Simulation summary

Formula  Symmetry  Case  Method  Remark  Result
a-In–Ga–Zn–O with cation ratio In:Ga:Zn = 1:3:2  -  Ga atom (bonded to 4 O; 3.40 Å from the defect) at an O vacancy with one H 3.9 Å away (charge -1; as H on metal; the missing O was bonded to 2 Ga and 1 Zn; the metals nearest to the vacant site are Zn at 1.2 Å, Ga at 1.8 Å, Ga at 2.2 Å, Zn at 3.1 Å and Zn at 3.6 Å)  HSE06 on r2SCAN geometries  such values missed their lab check; a learned potential made the glass; metals trap two of the electrons, and in HSE06 such forms are almost never as stable as charge +1; includes a lasting rearrangement of the glass  quadrupole coupling C_Q of ⁷¹Ga 12.1 MHz
reaction MoHCp2Cl* → MoCp2Cl* + H* on Mo(110)  -  -  rev-vdW-DF2  this method puts whole depositions too far uphill; an adsorbate's ring lies on the surface, and has nearly left its metal  reaction energy (each species adsorbed separately) -0.03 eV
MgO  -  Ti_Mg-Ga_Mg associate, lowest-energy configuration for each charge state  DD-r2SCAN  not checked against measurements  relaxation volume (charge +1, Fermi level at the valence band top) 3.4 Å³; relaxation volume (charge +1, Fermi level at the conduction band bottom) 13.8 Å³
ferroelectric orthorhombic HfO2  -  In_Hf center, charge 0, spin 1/2, about C1 symmetry, nucleus: Hf with 7 O at 2.05 to 2.20 Å, 2.14 Å from the atom with the most spin  PBEsol on HSE06 geometries  a lower, rearranged state exists; the electron may be partly the host's own  net spin on the atom (in its Voronoi cell) -0.005 electrons
second intermediate in the aqueous cleavage of the Si-O bond of Si(CH3)F2-OSiH3 (a cluster model of a low-k organosilicate) by HF2⁻  -  3 further explicit waters, etchant at 1 mol/L, associative path; at this point: adduct  B3LYP-D4/C-PCM  -  Si-O distance (bond to the leaving group) 1.895 Å
adsorbed PH3 on Rh(100)  -  -  rev-vdW-DF2  -  shortest bond from adsorbate P to surface Rh 2.23 Å; P-H bond length within the adsorbate 1.42 Å
single Nb atom adsorbed on W(110)  -  -  transition-state theory on r2SCAN+rVV10  this method missed its lab check on barriers  rate per path of hopping in the easiest direction (25 °C) 37 s⁻¹; rate per path of hopping in the easiest direction (100 °C) 5100 s⁻¹; rate per path of hopping in the easiest direction (250 °C) 1.4e+06 s⁻¹; rate per path of hopping in the easiest direction (400 °C) 3.2e+07 s⁻¹
monoclinic ZrO2  -  Y_Zr-Ge_Zr associate, charge 0, spin 1/2, about C1 symmetry, nucleus: Ge with 6 O at 1.86 to 2.02 Å, part of the defect, 2.87 Å from the atom with the most spin  PBEsol on HSE06 geometries  a lower, rearranged state exists; the isotropic part lacks core polarization  isotropic ⁷³Ge hyperfine coupling a 5.13 MHz; axial ⁷³Ge hyperfine coupling b (A∥ = a + 2b) 0.14 MHz
Si2CN4  Aea2  Mo_i center  r²SCAN  -  distance from the Mo atom to its nearest neighbour, N (charge +3) 2.15 Å; distance from the Mo atom to its nearest neighbour, N (charge +2) 2.02 Å; distance from the Mo atom to its nearest neighbour, N (charge +1) 2.01 Å; distance from the Mo atom to its nearest neighbour, N (charge 0) 2.02 Å; distance from the Mo atom to its nearest neighbour, C (charge -1) 2.10 Å; distance from the Mo atom to its nearest neighbour, C (charge -2) 2.03 Å
H interstitial in 3:1:2 (In:Si:Zn) amorphous In-Si-Zn oxide  -  145-atom model no. 1  HSE  a learned potential made the glass; not checked against measurements; the RPA puts such levels lower in energy  transition level below conduction band (+1/-1, between each charge's most stable site, counting only the hydride at -1) -0.99 eV; transition level below conduction band (+1/-1, between each charge's most stable site) -0.75 eV
InF3 (01-12) surface  -  ligand transfer F* + SiCl4 → Cl* + SiFCl3, which hands Cl to a top In atom (originally bonded to 6 F; already with 1 Cl in place of as many F), lateral cell area of 1.17 nm²  rev-vdW-DF2//r2SCAN+rVV10  not checked against measurements  adsorption energy before reaction (negative if bound) -0.36 eV; reaction energy (from the separated reactants to the separated products, in the surface's lowest form found) -0.52 eV
amorphous indium-gallium oxide (3:1 In:Ga)  -  nearest metal to an H on metal at an O vacancy holding two H (charge 0)  r2SCAN ΔSCF  not checked against measurements; a learned potential made the glass  core-level Ga 2p binding-energy shift (relative to its element's mean in the defect-free film, mean over 9 sites where that is Ga) -0.15 eV; core-level Ga 2p binding-energy shift (relative to its element's mean in the defect-free film, lowest of 9 sites where that is Ga) -0.73 eV; core-level Ga 2p binding-energy shift (relative to its element's mean in the defect-free film, highest of 9 sites where that is Ga) 0.17 eV; scatter (1σ) of the core-level Ga 2p binding-energy shift (over 9 sites where that is Ga) 0.27 eV; core-level Ga 2p binding-energy shift (relative to its element's mean in the defect-free film, mean over the 6 sites where it's bonded to 3 O and 1 H) -0.21 eV; core-level Ga 2p binding-energy shift (relative to its element's mean in the defect-free film, mean over the 3 sites where it's bonded to 4 O and 1 H) -0.03 eV
Si  -  Cr_i-C_Si associate, net spin moment: 5 μB for charge +1, 4 μB for charge 0, metastable defect configuration for charge +1  HSE  the pair isn't bound at some charges  transition level above valence band (+1/0) 0.48 eV; transition level below conduction band (+1/0) 0.66 eV
the aqueous cleavage of the Si-N bond of SiF3-N(SiH3)2 (a cluster model of silicon nitride) by OH⁻  -  4 further explicit waters, etchant at 1 mol/L, associative path  r2SCAN-D4/SMD//B3LYP-D4  this method missed its lab check; the change with temperature is unreliable; ωB97M-V's Si-N barriers are far below those from measured etch rates  log10 of the Eyring rate per bond in s⁻¹ (80 °C, 1 mol/L of etchant) 2.8
InAlP2  P-4m2  Zr on In's site, with the pure elements as reservoirs  HSE  a lower state may be missing; a hybrid suits this metal reservoir poorly; not checked against measurements  formation energy with Fermi level in mid gap -0.19 eV; most stable charge with Fermi level in mid gap 1 e; formation energy with Fermi level at valence band top (charge +1) -1.32 eV; formation energy with Fermi level at valence band top (charge 0) 0.15 eV; formation energy with Fermi level at valence band top (charge -1) 2.41 eV
beta-Ga2O3  -  Zn_Ga-N_O associate, charge +2, spin 1, on the Ga site with 4 O at a mean 1.84 Å and the O site with 3 Ga at a mean 1.91 Å, about C1 symmetry, nucleus: O with 2 Ga at 1.81 to 1.89 Å and 1 Zn at 1.86 Å, 2.96 Å from the atom with the most spin  HSE  the ground state is unsure  principal ¹⁷O hyperfine value (smallest in size) -2.56 MHz; principal ¹⁷O hyperfine value (middle in size) -2.68 MHz; principal ¹⁷O hyperfine value (largest in size) -9.42 MHz; core-polarization part of the isotropic ¹⁷O hyperfine coupling 1.58 MHz
amorphous gallium-zinc oxide (1:1 Ga:Zn)  -  O atom (bonded to 2 Ga and 1 Zn at 1.87 to 1.99 Å), pristine structure from quench run 6  r²SCAN  such values missed their lab check; a learned potential made the glass  quadrupole coupling C_Q of ¹⁷O 5.93 MHz; field-gradient asymmetry η 0.07
amorphous SiO2 with a surface OH density of 4.1 nm⁻²  -  band of the torsion of OH bonded to Si (the lower in wavenumber of 2 such; one mode per cell) at the reacting site after the step O-H* + SiMe3(OEt) → O-SiMe2(OEt)* + CH4, lateral cell size 1.5 nm²  r2SCAN+rVV10  not checked against measurements; one small patch, and a learned potential made the glass; the product may have lower forms  infrared intensity (per cell, field normal to the surface) 20 km/mol
Os2Al3  I4/mmm  free-standing 1.5 nm diameter [100] nanowire, 40 atoms per repeat, as Al24Os16  PBEsol on rescaled r2SCAN geometries  functionals differ widely on its moments; its moments gain little, and may vanish with more k-points  density of states at the Fermi level 0.567 states/(eV atom)
(100) surface of Si0.5Ge0.5 in the 2×1 reconstruction with one H at each end of every dimer  -  etch step (*Ge)2(*GeH)SiH + HCl(g) → (*Ge)(*GeH)SiHCl + *GeH (HCl breaking the Si-Ge back bond), at the silicon atom that originally has one 1.49 Å Si-H bond and 2.38, 2.39 and 2.45 Å Si-Ge bonds, losing the 2.38 Å bond, 1.22 nm² per cell  transition-state theory on rev-vdW-DF2//r2SCAN+rVV10  r2SCAN+rVV10 missed its lab check on barriers; a lower path may exist; one random arrangement of the alloy  log10 of the rate of crossing the barrier in s⁻¹ (from the gas at 1 Torr, per free site, 25 °C) -14.6; log10 of the rate of crossing the barrier in s⁻¹ (from the gas at 1 Torr, per free site, 250 °C) -6.9; log10 of the rate of crossing the barrier in s⁻¹ (from the gas at 1 Torr, per free site, 600 °C) -2.7; log10 of the rate constant of crossing the barrier in s⁻¹ (from the adsorbed state, 25 °C) -8.5; log10 of the rate constant of crossing the barrier in s⁻¹ (from the adsorbed state, 250 °C) 0.3
vitreous Ta2O5  -  reaction Ta-O + HBr → Ta-Br + H-O of one molecule with one Ta-O bond, at a typical Ta–O–Ta linkage of 135°, breaking bond 1.93 Å, target Ta bonded to 5 O, leaving O to 2 Ta  r2SCAN+rVV10  this method missed its lab check on reaction energies; a learned potential made the glass; other bonds change too; the search is unsure in glasses with a metal; the molecule falls apart with next to no barrier; the attacked bond doesn't fully break; includes a lasting rearrangement of the glass  free energy of reaction (each gas at 1 bar, 25 °C) 2.18 eV; free energy of reaction (each gas at 1 bar, 400 °C) 2.78 eV; free energy of reaction (each gas at 1 bar, 900 °C) 3.55 eV
the gas-phase addition VOCl3 + BCl3 → V(BCl2O)Cl4  -  -  transition-state theory with Eckart tunneling on PW6B95-D3(BJ)//ωB97X-D3(BJ)  not checked against measurements; may be far slower at low pressure  log10 of the rate constant in cm³ molecule⁻¹ s⁻¹ (100 °C, high-pressure limit) -22.5; log10 of the rate constant in cm³ molecule⁻¹ s⁻¹ (200 °C, high-pressure limit) -21.0; log10 of the rate constant in cm³ molecule⁻¹ s⁻¹ (300 °C, high-pressure limit) -20.0; log10 of the rate constant in cm³ molecule⁻¹ s⁻¹ (400 °C, high-pressure limit) -19.3
breaking of the Si–C bond in SiF3-CH2Si(OH)3 (model cluster for SiC or SiCO) by aqueous HF  -  3 additional explicit water molecules, 1 M etchant, associative mechanism  ωB97M-V/SMD//B3LYP-D4  this method missed its lab check  Gibbs energy barrier at 25 °C (largest rise from the reactants or any minimum reached first) 134.4 kJ/mol; log10 of the Eyring rate per bond in s⁻¹ (25 °C, 1 mol/L of etchant) -10.8; log10 of the second-order Eyring rate constant per bond in L mol⁻¹ s⁻¹ (25 °C, dilute limit) -10.8
gaseous Mo(allyl)  -  name: (allyl)molybdenum  G0W0@ωB97X-D3(BJ)//ωB97X-D3(BJ)  not checked against measurements  binding energy of occupied level 13 (counted from the highest, with levels of like energy grouped) 17.8 eV; binding energy of occupied level 14 (counted from the highest, with levels of like energy grouped) 20.8 eV; binding energy of occupied level 15 (counted from the highest, with levels of like energy grouped) 23.8 eV